Within DFT-r2SCAN, a (0 0 1)-oriented Co$_{8}$Au surface (No. 139) (7.1 Å thick) is found to have a total magnetic moment per atom of 1.7 μ_B/atom.

Within DFT-HSE06, a thin film exposing the (100) face of GdVO$_{4}$ (~7 Å thick, outermost O replaced by S) is found to have a total magnetic moment per atom of 1.2 μ_B/atom.

a (10$\bar{1}$0)-oriented CoPt surface (No. 164) (6.9 Å thick) was studied in DFT-r2SCAN (remark: doubtful: the cells may differ in a second way, such as a distortion that only some of them made, so their differences needn't come from the stated change), where its total magnetic moment per atom equals 1.2 μ_B/atom.

Within DFT-PBEsol, a (1 0 0)-oriented CrIr surface (No. 65) (11.4 Å thick) is found to have a total magnetic moment per atom of 0.1 μ_B/atom.

Within DFT-HSE06, a (0 0 1)-oriented CrAu$_{8}$Ag$_{2}$ surface (No. 2) (7.6 Å thick) (remark: not the ground state) is found to have a total magnetic moment per atom of 0.4 μ_B/atom.

Within DFT-HSE06, a (11$\bar{2}$0)-oriented Rh$_{2}$Co$_{3}$Ni surface (No. 156) (6.4 Å thick) is found to have a total magnetic moment per atom of 1.6 μ_B/atom.

Fe$_{6}$CoNi (No. 123) was studied in GAM, where its total magnetic moment per atom equals 2.4 μ_B/atom.

Within vdW-DF-cx, the (100) surface of MnNi5 (Cmmm) (5.2 Å film) is found to have a total magnetic moment per atom of 1.1 μ_B/atom.

a (0 0 1)-oriented NiAu$_{2}$ surface (No. 12) (20.1 Å thick) was studied in DFT-PBEsol, where its total magnetic moment per atom equals 0.1 μ_B/atom.

U2O2Cl5 (Cmmm) was studied in DFT-PBEsol, where its total magnetic moment per atom equals 0.3 μ_B/atom.

a (1 1 0)-oriented CoV surface (No. 221) (10.1 Å thick) was studied in DFT-PBEsol, where its total magnetic moment per atom equals 0.6 μ_B/atom.

Within DFT-PBEsol, the (110) surface of RhCo2Ni (P4mm) (5.4 Å film) is found to have a total magnetic moment per atom of 1.2 μ_B/atom.

Within DFT-r2SCAN, NpTe (No. 221) is found to have a total magnetic moment per atom of 2.5 μ_B/atom.

The (010) surface of GdSi (Pnma) (3.8 Å film) was studied in PBEsol+SOC, where its total magnetic moment per atom equals 3.5 μ_B/atom.

A thin film exposing the (0001) face of Co$_{3}$Pd (~8 Å thick, outermost Pd replaced by Ni) was studied in DFT-HSE06, where its total magnetic moment per atom equals 1.7 μ_B/atom.

Within DFT-HSE06, DyCuOSe (P4/nmm) (remark: not the ground state) is found to have a total magnetic moment per atom of 1.2 μ_B/atom.

Within M06-SX, Rb4RhO4 (C2/m) is found to have a total magnetic moment per atom of 0.3 μ_B/atom.

Within optPBE-vdW, a (1 1 0)-oriented MnFeAl$_{2}$ surface (No. 225) (4.1 Å thick) is found to have a total magnetic moment per atom of 1.2 μ_B/atom.

Within HSEsol, a (1 1 0)-oriented Hf$_{5}$MnRh$_{4}$ surface (No. 123) (9.0 Å thick) is found to have a total magnetic moment per atom of 0.3 μ_B/atom.

Within DFT-r2SCAN, Hf$_{3}$VN$_{4}$ (No. 221) (remark: not the ground state) is found to have a total magnetic moment per atom of 0.3 μ_B/atom.

Within DFT-PBEsol, a (10$\bar{1}$0)-oriented IrNi surface (No. 166) (5.3 Å thick) is found to have a total magnetic moment per atom of 0.2 μ_B/atom.

Within DFT-PBEsol, a (1 1 0)-oriented CoNiCuAl$_{3}$ surface (No. 99) (8.1 Å thick) is found to have a total magnetic moment per atom of 0.0 μ_B/atom.

Within r²SCAN+rVV10+SOC, RuPdPtO$_{6}$ (No. 149) is found to have a total magnetic moment per atom of 0.2 μ_B/atom.

Within HISS, FeNi$_{6}$ (No. 148) is found to have a total magnetic moment per atom of 1.2 μ_B/atom.

Within DFT-r2SCAN, a thin film exposing the (100) face of Pd$_{4}$AgSn (film thickness ~8 Å, plane indexed on the ordered lattice, Ni replacing the outermost Pd atoms) is found to have a total magnetic moment per atom of 0.2 μ_B/atom.

Within DFT-HSE06, a (0 0 1)-oriented MnBiSe$_{2}$Br surface (No. 62) (12.7 Å thick) (remark: not the ground state) is found to have a total magnetic moment per atom of 1.0 μ_B/atom.

A sheet of MnS2O6F2 (P-3) (3 layers) was studied in r²SCAN+D3(BJ), where its total magnetic moment per atom equals 0.5 μ_B/atom.

Within r²SCAN+rVV10, a (1 1 0)-oriented YFeF$_{6}$ surface (No. 225) (8.7 Å thick) is found to have a total magnetic moment per atom of 0.6 μ_B/atom.

Within DFT (LDA), the (001) surface of LiUN2 (I41/amd) (13.8 Å film) is found to have a total magnetic moment per atom of 0.2 μ_B/atom.

a (1 1 0)-oriented Ni$_{2}$Cu surface (No. 15) (10.7 Å thick) was studied in DFT-r2SCAN, where its total magnetic moment per atom equals 0.4 μ_B/atom.

A thin film exposing the (10$\bar{1}$1) face of Cr$_{2}$Rh$_{2}$C (approximately 9 Å thick, indexed in the unit cell of the ordered structure) was studied in DFT-PBEsol, where its total magnetic moment per atom equals 0.1 μ_B/atom.

Within SOGGA, the (100) surface of Co3Ag2Al (C2/m) (8.1 Å film) is found to have a total magnetic moment per atom of 0.8 μ_B/atom.